Simulation summary

We ran PBEsol on lanthanum aluminum germanide (LaAl2Ge2) (P-3m1) and found that its crystal density is 5.11 g/cc and its DOS(E_F) is 0.37 per eV per atom.
When lithium calcium nickel phosphide (LiCaNi2P2) (P-3m1) is calculated with r2SCAN, the crystal density is 4.39 g/cc, the formation energy with respect to competing phases is 32 meV/atom, the E_coh is 4.16 eV per atom and the DOS(E_F) is 0.52 per eV per atom.
We ran r²SCAN+rVV10 on copper iron selenide (CuFeSe2) (P-42m) and found that its crystal density is 5.53 g/cc, its formation energy with respect to competing phases is -55 meV/atom and its E_coh is 3.98 eV per atom. Experimentally, CuFeSe2 (eskebornite, Pm-3m) has a density of 5.44 g/cm³ (calculated from X-ray cell).
We ran r²SCAN+U on cobalt bromide (CoBr2) (I-42d) and found that its crystal density is 3.95 g/cc and its formation energy with respect to competing phases is 23 meV/atom. When CoBr2 (C6, P-3m1) is measured, the density is 4.849 g/cm³.